- m-HfO₂(1̄11) with surface hydroxyls present as bridging OH (2.3 nm⁻²) and terminal OH (2.3 nm⁻²), reaction [C6H6N]* + MoCl5 → Cl* + [C6H6N]MoCl4 at a full inhibitor layer of aniline (bound by aniline + OH* → C6H6N* + H2O; 4.6 per nm²), 1.31 nm² cell, gas at 10 Pa: transition-state theory on HSE06-D3(BJ)//r2SCAN+rVV10 (remark: not checked against measurements; a higher saddle may lie on the way; an unconfirmed saddle; with estimated vibrations) log10 of the site-normalised net rate (s⁻¹) at 250 °C, parallel reactions not considered -20.6, log10 of the site-normalised net rate (s⁻¹) at 400 °C, parallel reactions not considered -16.2, log10 of the site-normalised net rate (s⁻¹) at 550 °C, parallel reactions not considered -13.3
- bare copper(111), reaction [C3H7O]* + HfCp(NMe2)3 → NMe2* + [C3H7O]Hf(C5H5)(NMe2)2 (HfCp(NMe2)3 = (cyclopentadienyl)tris(dimethylamido)hafnium) at a full inhibitor layer of isopropanol (bound by iPrOH → C3H7O* + ½ H2; 3.4 per nm²), less one molecule per cell,, 1.48 nm² cell, gas at 10 Pa: transition-state theory on rev-vdW-DF2//r2SCAN+rVV10 (remark: not checked against measurements; a lower path may exist; with estimated vibrations) log10 of the site-normalised net rate (s⁻¹) at 150 °C, parallel reactions not considered -16.0, log10 of the site-normalised net rate (s⁻¹) at 250 °C, parallel reactions not considered -14.0, log10 of the site-normalised net rate (s⁻¹) at 350 °C, parallel reactions not considered -12.6
- bare TiN(100) slab, H2 adsorbed on a full inhibitor layer of CF3COOH (bound by CF3COOH → C2O2F3* + ½ H2; 5.6 per nm²), 1.78 nm² cell: r2SCAN+rVV10 Δμ per cell on adsorption (positive for positive end outward) 0.00 e Å, work function change ΔΦ on adsorption 0.00 eV, ZPE correction to E_ads 0.02 eV, adsorption entropy ΔS_ads at 250 °C and 1 bar, harmonic approximation -40 J/(mol K)
- bare ruthenium(101̄0), MoCl5 adsorbed, 0.92 nm² cell, gas at 10 Pa: transition-state theory on optB88-vdW//r2SCAN+rVV10 (remark: not checked against measurements; its electronic state is in doubt; r2SCAN+rVV10's magnetism here may be an artefact) log10 θ_eq of the intact molecule at 250 °C, neglecting reactions 0.0
- bare tungsten(110), reaction Ru(tmm)(CO)3 → C7H5O3Ru* + H* (by C-H scission; Ru(tmm)(CO)3 = tricarbonyl(trimethylenemethane)ruthenium) at a full inhibitor layer of aniline (bound by aniline → C6H6N* + ½ H2; 2.7 per nm²), less one molecule per cell,, 1.48 nm² cell, gas at 10 Pa: transition-state theory on optB88-vdW//r2SCAN+rVV10 (remark: not checked against measurements; with estimated vibrations) Arrhenius parameter E_a for the rate constant from the adsorbed state at 250 °C 0.51 eV, log10(k/s⁻¹) from the adsorbed state at 250 °C 8.2, log10(k_rev/s⁻¹) at 250 °C 5.8, log10 of the reactive sticking coefficient at 250 °C 0.0
- wurtzite-type CoO(0001) surface with a bridging OH coverage of 5.7 nm⁻² (model of the native oxide of Co), reaction O-H* + HfCl4 → O-HfCl3* + HCl at a full inhibitor layer of 3-hexyne (bound by hexyne + H* → C6H11*; 2.8 per nm²), less one molecule per cell,, 1.40 nm² cell: r2SCAN+rVV10 (remark: not checked against measurements; from a constrained structure, not a true saddle; the products lie above the transition state) transition-state energy referenced to the reactants at infinite separation -2.02 eV, transition-state destabilization by the inhibitor (positive if raised), inhibited minus uninhibited surface at their respective best sites 0.50 eV
- amorphous SiO₂ with 4.1 OH/nm², reaction O-[C3H9Si]* + Y(MeCp)3 → O-Y(MeCp)2* + [C3H9Si]MeCp (Y(MeCp)3 = tris(methylcyclopentadienyl)yttrium) at a full inhibitor layer of (dimethylamino)trimethylsilane (bound by SiMe3(NMe2) + H* → SiC3H9* + C2H7N; 2.8 per nm²), less one molecule per cell,, 1.45 nm² cell, gas at 10 Pa: transition-state theory on HSE06-D3(BJ)//r2SCAN+rVV10 (remark: not checked against measurements; a higher saddle may lie on the way; from a constrained structure, not a true saddle; one patch of a glass that a learned potential made; the slab has a lower form; with estimated vibrations) log10(k/s⁻¹) from the adsorbed state at 250 °C -23.4
- bare cobalt(0001), reaction CoCp2 → C10H9Co* + H* (by C-H scission; CoCp2 = bis(cyclopentadienyl)cobalt) at a full inhibitor layer of butanethiol (bound by BuSH → C4H9S* + ½ H2; 6.1 per nm²), less one molecule per cell,, 1.47 nm² cell: optB88-vdW//r2SCAN+rVV10 (remark: not checked against measurements) reaction energy from the separated reactants to the adsorbed products 0.37 eV